Simulation summary

rhombohedral In2Al3AsP4 (R3m, rhombohedral)
functional: r2SCAN
remark: without LO-TO splitting
highest phonon wavenumber at q = 0 (without LO–TO splitting): 462 cm-1

cubic sodium tetrathioarsenate (I-43m, cubic)
functional: M05-2X
calculated electronic band gap: 5.54 eV